| Formula | Space group | System | observed | Method | Remark | Calculated electronic band gap [eV] |
|---|---|---|---|---|---|---|
| Tl2PdClBr3 (010) surface | Amm2 | 20.2 Å film | - | HISS | - | 2.66 |
| SrCaPtLi | Cm | - | - | HSE06 | - | 0.00 |
| Ni2CuAl2 | R3m | - | - | HSE06 | - | 0.00 |
| Ba6Ni2S3O5 | C2 | - | - | PBEsol | doubtful: the gap is so narrow that the bands may be crossed or inverted | 0.04 |
| Ta2MoIr3 | Pmc21 | - | - | PBEsol | - | 0.00 |
| W4Mo | I4/m | (100) surface, 7.0 Å film | - | HSE06 | - | 0.00 |
| Sc3NiZn2 (110) surface | P4/mmm | 9.1 Å film | - | HSE06 | - | 0.00 |
| Ag8Cu | - | (100) film, about 9 Å thick ({731} on the underlying cubic axes) | - | r2SCAN | - | 0.00 |
| Tl2MnCl2Br4 (101) surface | I4/mmm | 11.4 Å film | - | r²SCAN+rVV10 | - | 0.81 |
| TiPtGe2 | Pmc21 | (110) surface, 8.9 Å film | - | PBEsol | - | 0.00 |
| LiFeHfTiO6 | R3 | - | - | PBEsol+SOC | - | 0.82 |
| Fe2CoNi4 (11-20) surface | R3m | 3.7 Å film | - | r2SCAN | - | 0.00 |
| Sn2SSe3 | R-3m | - | - | MS-B86bl | - | 0.75 |
| Mg2Rh3Si (010) surface | Cmmm | 19.0 Å film | - | HSE06 | - | 0.00 |
| Ti2NiSi2 | P4/mbm | - | - | HSE06 | - | 0.00 |
| HfTiGe2Se8 | I-4 | - | - | PBEsol | - | 0.00 |
| MgTaPt2 | P4/mmm | - | - | HISS+SOC | - | 0.00 |
| Ag2SiSTe2 | Cmc21 | - | - | B3LYP | - | 1.72 |
| AgCu5 (110) surface | P4/mmm | 3.7 Å film | - | HSE06 | - | 0.00 |
| Zr3Fe (100) surface | Cmcm | 6.5 Å film | - | r²SCAN+rVV10 | - | 0.00 |
| IrCo2Al | - | (110) surface slab, about 7 Å thick, with Ga for the outermost Al | - | PBEsol | - | 0.00 |
| CoAu2Zn5 (100) surface | I4/mmm | 9.8 Å film | - | HSE06 | - | 0.00 |
| La5PAs4 | Immm | (010) surface, 9.1 Å film | - | r2SCAN | - | 0.15 |
| Al4P3N | Pm-3m | - | - | HSE06 | - | 0.00 |
| Mo2P3 | Amm2 | - | - | r2SCAN | - | 0.00 |
| antifluorite Mg2C (111) surface | - | 18.8 Å film | - | HSE12s | - | 1.44 |
| ZnCd3Ge4N8 | P1 | - | - | HSE06 | - | 2.52 |
| Ge4Zn2O4Br3Cl | P1 | - | - | r²SCAN+rVV10 | - | 2.63 |
| HfNb2Sn (010) surface | P21/m | 3.6 Å film | - | HSE12s | - | 0.00 |
| Na5LiBi2O8 | Cmmm | - | - | HSE06 | - | 2.33 |
| BaGa4 (100) surface | I4/mmm | 6.8 Å film | - | r²SCAN+SOC | - | 0.00 |
| Nb2Pt | I4/mcm | - | Nb2Pt (P42/mnm): band gap 0 eV (a metal, no gap) | HSE06 | - | 0.00 |